Computed values

[PBEsol on r²SCAN geometries] WC (P-6m2, no. 187), solute Ir atoms, chemical-potential range limited by precipitation of the pure elements or by vacancies forming spontaneously, without other compounds as competing phases (remark: not checked against measurements): equilibrium activation energy of diffusion as an interstitial, from its most stable site (W-rich) = 10.37 eV, equilibrium activation energy of diffusion as an interstitial, from its most stable site (C-rich) = 10.86 eV
[HSE06 on r²SCAN geometries] gallium zinc oxide (amorphous, 1 Ga per 5 Zn), O atom (bonded to 4 Zn; 2.49 Å from the defect) at an O vacancy holding one H (charge -1; as H on metal; the missing O was bonded to 1 Ga and 2 Zn; nearest metals Ga at 1.5 Å, Zn at 1.5 Å, Zn at 1.9 Å, Zn at 3.1 Å and Zn at 3.2 Å) (remark: such values missed their lab check; a learned potential made the glass; it may ionize in a larger cell; metals trap two of the electrons, and in HSE06 such forms are almost never as stable as charge +1): quadrupole coupling C_Q of ¹⁷O = 2.22 MHz